First-principles data

Compound & Symmetry & System & Method & Surface energy [J m-2] \\
\hline
MnCo4Al5 & R-3m, #166 & (11-20) surface plane & r2SCAN meta-GGA & 2.06 \\
Sc2Co3Ge & P63/mmc, #194 & (10-11) surface plane & r2SCAN meta-GGA & 1.95 \\
BiCu2SbS4 & Cm, #8 & (001) surface plane & r2SCAN+D4 & 0.32 \\
Ti2W2AlC3 & P63/mmc, #194 & (10-12) surface plane & r2SCAN meta-GGA & 2.33 \\